Crystal	Symmetry	Case	Functional	Remark	Theoretical band gap [eV]
Mn<sub>2</sub>NiPt (110)	Pmmm	6.2 Å thick film	LDA	doubtful	0.00